Calculated properties

Ni$_7$W$_6$ in R-3m, biaxially strained by +1% in the (0001) plane
functional: PET-OMat-S (machine-learned potential)
E$_{strained}$ − E$_{unstrained}$: 3.712 meV atom⁻¹
⟨σ$_∥$⟩ (tension positive): 4.498 GPa

Zn$_4$Cd$_3$SSe$_6$ in Cm, uniaxial ε_[010] = +1.5%, ε$_⊥$ = 0
functional: PET-OMat-S (machine-learned potential)
E$_{strained}$ − E$_{unstrained}$: 1.477 meV atom⁻¹
uniaxial stress σ (positive in tension): 1.210 GPa

Ti3Te in Pm-3n, +2% uniaxial strain along [001], other dimensions held
functional: PET-MAD-S 1.6 (machine-learned potential)
E$_{strained}$ − E$_{unstrained}$: 4.578 meV atom⁻¹
uniaxial stress σ (positive in tension): 4.128 GPa

Al$_5$Cu$_2$Ni$_2$Rh in P4mm, biaxially strained by -1% in the (001) plane
functional: r²SCAN
remark: doubtful
E$_{strained}$ − E$_{unstrained}$: 1.432 meV atom⁻¹